crystal  system  functional  remark  net Bader charge of the adsorbate [e]  Δφ on adsorption [eV]  upper end of the adsorbate's harmonic vibrational spectrum [cm⁻¹]
Pt(CH3)2(CO)2 adsorbed on Si-terminated PtSi(011) (axes b < a < c) carrying 2.5 preadsorbed H per nm²  A = 1.58 nm²  rev-vdW-DF2  it may split as it lands  -0.89  0.02  3055